DFT results

Within PBEsol, a (0001)-oriented surface of trigonal Te [P3_121, No. 152] (film thickness 7.9 Å) is found to have a surface energy of 0.75 J/m².
Within r2SCAN+rVV10, a neutral O vacancy (site 3 of 4) in Mg4CdZnO6 [P2/m] (24-atom cell, from the pure elements) (remark: doubtful: it includes the strain energy of another functional's geometry) is found to have a formation energy of 7.43 eV.
A (010)-oriented surface of ScMnAu4 [C2/m, No. 12] (film thickness 7.2 Å) was studied in LDA, where its net magnetic moment equals 0.71 μB per atom.
Within PBE, a neutral missing aluminum atom (V_Al) (site 4 of 4) in ordered In0.2Al0.8Sb [Cm, No. 8] (simulation box of 30 atoms) is found to have a calculated gap between filled and empty levels of 0.000 eV.
Within rVV10, AlBN2 [Amm2, No. 38] (remark: doubtful: the cell and its end members may not have kept one structure) is found to have an energy of mixing from BN and AlN in the P-6m2 structure of 200.9 meV/atom.
Within PBEsol+D3(BJ), sinoite (Si2N2O) is found to have a calculated band gap of 5.14 eV.
A neutral missing aluminum atom (V_Al) in In2AlP3 [P3m1, No. 156] (simulation box of 24 atoms) was studied in PBE, where its net spin moment of the cell equals 1.081 μB and its largest spin moment on one atom equals 0.164 μB.
The (110) surface of Ni2AuSn [Fm-3m] (6.5 Å film) was studied in PBEsol, where its calculated band gap equals 0.00 eV.